Simulation summary

Crystal	Space group	Case	Theory	Walk-off angle along the optimal phase-matching direction at 2090 nm [°]	Birefringence value (Δn) at λ = 2090 nm	Shortest phase-matched second-harmonic wavelength [nm]
ZnAlSbTe	Cc, no. 9	wavelength: 2090	crystal optics for second-harmonic generation (r2SCAN+rVV10's bands, shifted to HSE06's gap)	0.7	0.092	970